Simulation summary

When ordered GaP₀.₄As₀.₆ (Imm2) is calculated with PET-OMat-S+D3(BJ) (machine-learned potential), the lowest Γ-point phonon frequency excluding acoustic modes (imaginary reported as negative) is 63.87 cm⁻¹, the κl,avg (300 K) is 28.27 W/m·K and the lattice thermal conductivity (κxx + κyy + κzz)/3 at 300 K with one isotope per element is 28.75 W/m·K.

When AlLiCs₂Cl₆ (Fm-3m) (at 1.5 GPa) is calculated with r2SCAN+D4, the lowest Γ-point phonon frequency excluding acoustic modes (imaginary reported as negative) is 67.68 cm⁻¹, the ε∞ (isotropic average) is 2.986, the long-wavelength refractive index n∞ averaged over polarisation directions is 1.728 and the birefringence (ne − no) is 0.000.

We ran DFT-PBEsol on Hg₄Cd₄S₇Se (P3m1) and found that its lowest Γ-point phonon frequency excluding acoustic modes (imaginary reported as negative) is 15.35 cm⁻¹.

When Zn₃HgMgSe₅ (R3m) is calculated with DFT-PBEsol, the lowest Γ-point phonon frequency excluding acoustic modes (imaginary reported as negative) is 22.50 cm⁻¹.

When CoPtCu (Imm2) is calculated with DFT-r2SCAN, the lowest Γ-point phonon frequency excluding acoustic modes (imaginary reported as negative) is -135.2 cm⁻¹.

When K2LiScI2Br4 (I4/m) (-0.75% biaxial strain in the (110) plane) is calculated with DFT-r2SCAN, the lowest Γ-point phonon frequency excluding acoustic modes (imaginary reported as negative) is 14.27 cm⁻¹, the ε∞ (isotropic average) is 3.488 and the long-wavelength refractive index n∞ averaged over polarisation directions is 1.868.

We ran DFT-PBEsol on Sr2AsI (R-3m) and found that its lowest Γ-point phonon frequency excluding acoustic modes (imaginary reported as negative) is 58.85 cm⁻¹.

We ran DFT-PBEsol on Be₂Li₃NaS₄ (Cm) (at 2 GPa) and found that its lowest Γ-point phonon frequency excluding acoustic modes (imaginary reported as negative) is 129.9 cm⁻¹.